crystal  system  functional  remark  core-level C 1s binding-energy shift (relative to C bonded to 3 H and C in gaseous acetone) [eV]
amorphous SiO₂ surface at a coverage of 4.1 OH per nm²  C atom (in a molecule with no bond to the surface; bonded to 3 H and C; one of 2 alike) of intact adsorbed acetone, at a coverage of 0.69/nm²  PBEsol ΔSCF on r²SCAN+rVV10 geometries  not checked against measurements; one small patch, and a learned potential made the glass; the surface is metastable, as it has a lower form; at best metastable, as a reacted form is lower  -0.14